Q: What does HSE06+D3(BJ) give for Se2W5 [I4/mmm]?
A: The c33 is 183.6 GPa, the c44 is 5.47 GPa and the Poisson's ratio (Hill) is 0.361.

Q: What does r2SCAN give for AlTa3 [P4/mmm]?
A: The c33 is 304.5 GPa, the c44 is 88.47 GPa, the Poisson's ratio (Hill) is 0.322, the vL (polycrystal) is 4.588 km s⁻¹, the polycrystalline shear wave velocity is 2.349 km s⁻¹ and the θD from elastic constants is 302.5 K.

Q: What does HSE06 give for MgRuNi2C [P4/mmm]?
A: The c33 is 542.6 GPa, the c44 is 105.1 GPa, the Poisson's ratio (Hill) is 0.276, the vL (polycrystal) is 6.920 km s⁻¹, the polycrystalline shear wave velocity is 3.847 km s⁻¹ and the θD from elastic constants is 566.2 K.

Task: estimate the PBEsol result for AgSiY [P63/mmc].
Answer: c33 106.2 GPa, c44 55.39 GPa, Poisson's ratio (Hill) 0.266, vL (polycrystal) 5.169 km s⁻¹, polycrystalline shear wave velocity 2.918 km s⁻¹ and θD from elastic constants 356.0 K

Q: What does HSE06 give for Al4Ni3Rh [P4/mmm]?
A: The c33 is 238.3 GPa, the c44 is 122.5 GPa, the Poisson's ratio (Hill) is 0.340, the vL (polycrystal) is 6.367 km s⁻¹, the polycrystalline shear wave velocity is 3.135 km s⁻¹ and the θD from elastic constants is 456.0 K.

Q: What does r2SCAN give for Bi2CaTl2 [P63/mmc]?
A: The c33 is 45.04 GPa, the c44 is 9.66 GPa, the Poisson's ratio (Hill) is 0.324, the vL (polycrystal) is 2.374 km s⁻¹, the polycrystalline shear wave velocity is 1.212 km s⁻¹ and the θD from elastic constants is 121.8 K.

Task: estimate the PBEsol result for Pd2SnZr2 [P4/mbm].
Answer: c33 184.1 GPa, c44 61.19 GPa, Poisson's ratio (Hill) 0.345, vL (polycrystal) 4.871 km s⁻¹, polycrystalline shear wave velocity 2.370 km s⁻¹ and θD from elastic constants 297.9 K

Task: estimate the PBEsol result for AlCo2Cu2Ti2Zn [P-4m2] (using the Ti2Ir2Co2ZnAl cell parameters).
Answer: c33 175.9 GPa, c44 82.25 GPa, Poisson's ratio (Hill) 0.331, vL (polycrystal) 5.532 km s⁻¹, polycrystalline shear wave velocity 2.781 km s⁻¹ and θD from elastic constants 394.5 K

Q: What does HSE06 give for IrLiS2 [P-3m1]?
A: The c33 is 92.23 GPa, the c44 is 29.46 GPa, the Poisson's ratio (Hill) is 0.265, the vL (polycrystal) is 4.555 km s⁻¹, the polycrystalline shear wave velocity is 2.577 km s⁻¹ and the θD from elastic constants is 340.3 K.

Task: estimate the HSE06 result for ordered Rb1.5KLi0.5As [R-3m].
Answer: c33 34.63 GPa, c44 3.72 GPa, Poisson's ratio (Hill) 0.294, vL (polycrystal) 2.866 km s⁻¹, polycrystalline shear wave velocity 1.549 km s⁻¹ and θD from elastic constants 157.8 K

Task: estimate the PBEsol result for Ga6NiSr [P4/mmm].
Answer: c33 134.7 GPa, c44 35.30 GPa, Poisson's ratio (Hill) 0.283, vL (polycrystal) 4.394 km s⁻¹, polycrystalline shear wave velocity 2.417 km s⁻¹ and θD from elastic constants 306.2 K

Q: What does rev-vdW-DF2 give for ZrNBr [R-3m]?
A: The c33 is 44.65 GPa, the c44 is 8.58 GPa and the Poisson's ratio (Hill) is 0.301.

Task: estimate the PBEsol result for GeLaZn [P63/mmc].
Answer: c33 114.1 GPa, c44 59.42 GPa, Poisson's ratio (Hill) 0.208, vL (polycrystal) 4.777 km s⁻¹, polycrystalline shear wave velocity 2.901 km s⁻¹ and θD from elastic constants 338.9 K

Task: estimate the r2SCAN result for H6K2NiPd [P-3m1].
Answer: c33 173.6 GPa, c44 6.13 GPa and Poisson's ratio (Hill) 0.283

Task: estimate the r2SCAN result for InRh4Sc2Zn [R-3m].
Answer: c33 275.2 GPa, c44 68.48 GPa, Poisson's ratio (Hill) 0.307, vL (polycrystal) 5.396 km s⁻¹, polycrystalline shear wave velocity 2.848 km s⁻¹ and θD from elastic constants 379.6 K

Task: estimate the PBEsol result for CIn2N2O2 [P63/mmc].
Answer: c33 224.7 GPa, c44 13.16 GPa, Poisson's ratio (Hill) 0.434, vL (polycrystal) 5.398 km s⁻¹, polycrystalline shear wave velocity 1.845 km s⁻¹ and θD from elastic constants 269.2 K

Q: What does r2SCAN give for H6NiPdRb2 [P-3m1] (using the K2PdNiH6 cell parameters)?
A: The c33 is 175.9 GPa, the c44 is 8.04 GPa, the Poisson's ratio (Hill) is 0.325, the vL (polycrystal) is 3.870 km s⁻¹, the polycrystalline shear wave velocity is 1.971 km s⁻¹ and the θD from elastic constants is 275.6 K.

Q: What does PBEsol give for ordered Mg0.25Hg0.5Zn0.25Te [P-4m2] (using the CdHg2ZnTe4 cell parameters)?
A: The c33 is 53.02 GPa, the c44 is 19.67 GPa, the Poisson's ratio (Hill) is 0.337, the vL (polycrystal) is 3.084 km s⁻¹, the polycrystalline shear wave velocity is 1.530 km s⁻¹ and the θD from elastic constants is 159.9 K.

Task: estimate the r2SCAN result for CoHfMnSi2 [I-4m2].
Answer: c33 313.0 GPa, c44 99.37 GPa, Poisson's ratio (Hill) 0.299, vL (polycrystal) 6.131 km s⁻¹, polycrystalline shear wave velocity 3.285 km s⁻¹ and θD from elastic constants 458.6 K

Task: estimate the r2SCAN result for RaNiCl6 [R-3m].
Answer: c33 73.81 GPa, c44 10.02 GPa, Poisson's ratio (Hill) 0.318, vL (polycrystal) 3.191 km s⁻¹, polycrystalline shear wave velocity 1.649 km s⁻¹ and θD from elastic constants 187.7 K

Task: estimate the PBEsol result for Al4LaPd5 [P4/mmm].
Answer: c33 241.1 GPa, c44 65.57 GPa and Poisson's ratio (Hill) 0.339

Task: estimate the PBEsol result for AuCs5O2Te [P4/mmm].
Answer: c33 46.56 GPa, c44 5.41 GPa, median of the optical transition energies 5.444 eV, Poisson's ratio (Hill) 0.322, vL (polycrystal) 2.512 km s⁻¹ and polycrystalline shear wave velocity 1.288 km s⁻¹

Q: What does LDA give for BiCsSr [P4/nmm]?
A: The c33 is 28.37 GPa, the c44 is 4.21 GPa, the Poisson's ratio (Hill) is 0.314, the vL (polycrystal) is 2.266 km s⁻¹, the polycrystalline shear wave velocity is 1.180 km s⁻¹ and the θD from elastic constants is 109.8 K.

Q: What does r2SCAN give for Mg2O6PbZr [R3] (using the Mg2ZrSnO6 cell parameters)?
A: The c33 is 236.4 GPa, the c44 is 87.11 GPa, the Poisson's ratio (Hill) is 0.291, the vL (polycrystal) is 6.593 km s⁻¹, the polycrystalline shear wave velocity is 3.579 km s⁻¹ and the θD from elastic constants is 529.4 K.

Q: What does PBEsol give for As2Na2Th [P-3m1] (using the Na2ThP2 cell parameters)?
A: The c33 is 85.27 GPa, the c44 is 29.28 GPa, the Poisson's ratio (Hill) is 0.300, the vL (polycrystal) is 4.205 km s⁻¹, the polycrystalline shear wave velocity is 2.249 km s⁻¹ and the θD from elastic constants is 259.2 K.

Q: What does HSE06 give for In2O5Sr3Te [P4/mmm]?
A: The c33 is 101.1 GPa, the c44 is 31.34 GPa, the Poisson's ratio (Hill) is 0.313, the vL (polycrystal) is 4.793 km s⁻¹, the polycrystalline shear wave velocity is 2.501 km s⁻¹ and the θD from elastic constants is 316.9 K.

Q: What does PBEsol give for CaCdSr4 [P4/mmm]?
A: The c33 is 17.87 GPa, the c44 is 12.74 GPa, the Poisson's ratio (Hill) is 0.285, the vL (polycrystal) is 2.895 km s⁻¹, the polycrystalline shear wave velocity is 1.588 km s⁻¹ and the θD from elastic constants is 150.3 K.

Q: What does PBEsol give for La3Co2NiSn3 [P-62m]?
A: The c33 is 150.9 GPa, the c44 is 55.63 GPa, the Poisson's ratio (Hill) is 0.298, the vL (polycrystal) is 4.276 km s⁻¹, the polycrystalline shear wave velocity is 2.295 km s⁻¹ and the θD from elastic constants is 276.8 K.

Task: estimate the PBEsol result for Al3NiPtZnZr3 [P-6].
Answer: c33 189.0 GPa, c44 106.7 GPa, Poisson's ratio (Hill) 0.285, vL (polycrystal) 5.654 km s⁻¹, polycrystalline shear wave velocity 3.102 km s⁻¹ and θD from elastic constants 403.0 K

Q: What does HSE06 give for Ga4LaRhSi2 [P4/mmm] (using the LaRhAl4Si2 cell parameters)?
A: The c33 is 151.5 GPa, the c44 is 58.76 GPa, the Poisson's ratio (Hill) is 0.348, the vL (polycrystal) is 4.822 km s⁻¹, the polycrystalline shear wave velocity is 2.329 km s⁻¹ and the θD from elastic constants is 297.2 K.

Q: What does HSE06 give for IrO6Ta2 [P-3m1]?
A: The c33 is 395.8 GPa, the c44 is 115.5 GPa, the Poisson's ratio (Hill) is 0.323, the vL (polycrystal) is 6.133 km s⁻¹, the polycrystalline shear wave velocity is 3.136 km s⁻¹ and the θD from elastic constants is 480.9 K.

Task: estimate the r2SCAN result for La2BiAs [P4/mmm].
Answer: c33 138.9 GPa, c44 25.40 GPa, Poisson's ratio (Hill) 0.246, vL (polycrystal) 3.919 km s⁻¹, polycrystalline shear wave velocity 2.274 km s⁻¹ and θD from elastic constants 233.3 K